Q: What does PBEsol+D3(BJ) give for the (0 1 0) surface plane of CdZn2S3 (space group Cc) (11.7 Å thick layer)?
A: The computed band gap is 1.92 eV.

Q: What does DFT (LDA) give for the (0 1 0) surface plane of HfMoSb4 (space group Cm) (9.0 Å thick layer)?
A: The work function is 4.61 eV.

Q: What does PET-MAD-S 1.6 (machine-learned potential) give for Y2Ni2O5 (space group P42/m)?
A: The second-order elastic constant C44 is 47.89 GPa, the highest zone-center phonon frequency of the computed cell is 644.3 1/cm, the Poisson's ratio (Voigt–Reuss–Hill average) is 0.318, the polycrystalline longitudinal sound velocity is 6.554 km s⁻¹, the transverse wave speed cT in a polycrystalline solid is 3.389 km s⁻¹ and the elastic Debye temperature θD is 501.8 K.

Task: estimate the DFT-r2SCAN result for Zn substituting for Nb in A15 Nb3Al (space group Pm-3n) (1 in 24).
Answer: a 5.176 angstrom, average nearest-neighbor distance at the 14-coordinate dopant site 3.029 angstrom and relative change in mean atomic volume -0.425 %

Q: What does DFT (LDA) give for an Al dopant on a Ti site in A15 Ti3Ir (substituted fraction x = 1/24)?
A: The electronic density of states near the Fermi level (within about 0.4 eV) is 1.300 states/eV per atom.

Q: What does DFT-r2SCAN give for Te substituting for S (site 5 of 10) in AgZn3InS5 (space group P1) (1 in 20)?
A: The computed largest gap near EF is 1.676 eV and the computed energy gap between occupied and unoccupied states is 1.676 eV.

Q: What does SevenNet-l3i5 (machine-learned potential) give for Ca4Cu (space group P-421c)?
A: The ΔHf is -0.01 eV atom⁻¹.

Task: estimate the DFT-PBEsol result for an Ag dopant on a Mn site in MnBi2S4 (space group I41/amd) (substituted fraction x = 1/4).
Answer: computed largest gap near EF 0.866 eV and computed energy gap between occupied and unoccupied states 0.000 eV

Q: What does r2SCAN+rVV10 give for a neutral interstitial O atom in Ru3IrCu2Al6 (space group P4/mmm) (supercell size: 48 atoms, reference: pure elements)?
A: The E_f is -2.25 eV.

Q: What does DFT-HSE06 give for the (100) surface of Nb2Ir2In (space group P4/mbm) (11.5 Å film)?
A: The electronic density of states near the Fermi level (within about 0.2 eV) is 0.558 states/eV per atom.

Task: estimate the DFT-PBEsol result for the (110) surface of RhPd4Ni4 (space group I4/mmm) (22.4 Å film).
Answer: avg. NN distance rNN 2.555 angstrom, distance between the top and bottom atomic planes of the slab 20.50 angstrom and min. internuclear distance 2.455 angstrom

Q: What does HSE03 give for In substituting for Ir in IrCoGe4 (space group P4/mmm) (1 in 4)?
A: The electronic density of states near the Fermi level (within about 0.4 eV) is 0.296 states/eV per atom.

Task: estimate the DFT-HSE06 result for Hf3GeCN (space group P-3m1).
Answer: electronic density of states near the Fermi level (within about 0.4 eV) 0.252 states/eV per atom

Q: What does SevenNet-0+D3(BJ) (machine-learned potential) give for strontium pyrophosphate (Sr2P2O7) (space group C2/m)?
A: The bulk modulus K is 79 GPa.

Task: estimate the PBEsol+DMFT result for the (1 0 0) surface plane of Co2Pt2Ni5 (space group C2/m) (10.2 Å thick layer).
Answer: maximum PM-phase persistent d-shell moment 1.817 Bohr magnetons and maximum short-time (τ = 0) d-shell moment 1.964 Bohr magnetons

Task: estimate the rVV10 result for a Se dopant on a S site (site 2 of 4) in TaMoS2Te2 (space group P3m1) (substituted fraction x = 1/12).
Answer: electronic density of states near the Fermi level (within about 0.4 eV) 0.547 states/eV per atom, spin polarisation in the vicinity of the Fermi level -2.90 %, cell spin magnetic moment 2.521 Bohr magnetons and maximum spin magnetic moment on a single atom 0.212 Bohr magnetons

Task: estimate the DFT-r2SCAN result for the (010) surface of RuPdO4 (space group Cmmm) (9.5 Å film).
Answer: work function 6.55 eV

Q: What does PBEsol+DMFT give for a neutral interstitial B atom in MoV3Se8 (space group Pm) (simulation box of 24 atoms)?
A: The maximum PM-phase persistent d-shell moment is 0.482 Bohr magnetons and the maximum short-time (τ = 0) d-shell moment is 1.944 Bohr magnetons.

Task: estimate the DFT-PBEsol result for a (110)-oriented slab of ordered MgZr0.5Ti0.5 (approx. thickness 8 Å, Li instead of the outermost Mg).
Answer: magnetization M 0.23 μB/atom

Task: estimate the DD-RSH-CAM result for a Sr dopant on a K site in KCdN3O6 (space group R3) (substituted fraction x = 1/4).
Answer: computed largest gap near EF 4.442 eV, computed energy gap between occupied and unoccupied states 1.514 eV, cell spin magnetic moment 1 Bohr magnetons and maximum spin magnetic moment on a single atom 0.135 Bohr magnetons

Task: estimate the DFT-HSE06 result for a neutral H interstitial in La3SbO7 (space group Cmcm) (44-atom cell).
Answer: computed largest gap near EF 2.693 eV, computed energy gap between occupied and unoccupied states 1.219 eV, cell spin magnetic moment 1 Bohr magnetons and maximum spin magnetic moment on a single atom 0.170 Bohr magnetons

Task: estimate the GFN1-xTB (tight binding) result for Ti6VMoC6N2 (space group Pm).
Answer: Ti3MoC3N–Ti3VC3N mixing energy (R3m endmembers as reference) -124.1 meV per atom

Task: estimate the TM result for a Fe dopant on a Cd site in cadmium germanium phosphide chalcopyrite (substituted fraction x = 1/8) (remark: doubtful: it includes the strain energy of another functional's geometry).
Answer: substitution energy E_sub 0.93 eV

Task: estimate the DFT-PBEsol result for K4AgAu3Zr2S8 (space group C2).
Answer: Ag–neighbour distance averaged over the 4 closest atoms 2.549 angstrom and Au–neighbour distance averaged over the 4 closest atoms 2.528 angstrom

Q: What does DFT-HSE06 give for a Se dopant on a Ga site (site 1 of 2) in hexagonal gallium(III) sulfide (substituted fraction x = 1/12)?
A: The substitution energy E_sub is 3.77 eV.

Task: estimate the DFT-PBEsol result for a neutral Ta monovacancy in Zr4TaN4 (space group I4/m) (supercell size: 36 atoms, reference: pure elements).
Answer: E_f 2.76 eV

Q: What does TM give for S substituting for Se in LaPd4Se2 (space group P42/mnm) (1 in 8)?
A: The electronic density of states near the Fermi level (within about 0.4 eV) is 0.494 states/eV per atom.

Task: estimate the DFT-HSE06 result for a neutral S monovacancy (site 3 of 7) in Mg2Zn5S7 (space group R3m) (supercell size: 42 atoms, reference: pure elements) (remark: doubtful: it includes the strain energy of another functional's geometry).
Answer: E_f 4.08 eV

Task: estimate the DFT-HSE06 result for Li substituting for Ti in corundum-type Ti2O3 (space group R-3c) (1 in 16) (remark: doubtful: a missing or small moment may come from starting with too little spin, or none).
Answer: electronic density of states near the Fermi level (within about 0.4 eV) 0.153 states/eV per atom

Task: estimate the DFT-PBEsol result for Co2Ni7 (space group P-31m).
Answer: magnetization M 0.87 μB/atom

Task: estimate the TM result for Cr3WMo2C6 (space group P3m1).
Answer: electronic density of states near the Fermi level (within about 0.4 eV) 0.302 states/eV per atom

Q: What does HSE06+D3 give for YInSe3 (space group Cm)?
A: The a is 7.177 angstrom, the lattice parameter b is 4.143 angstrom, the cell length c is 9.737 angstrom, the density is 5.054 g/cm3, the avg. NN distance rNN is 2.645 angstrom and the nearest-neighbor distance averaged over Se atoms is 2.643 angstrom.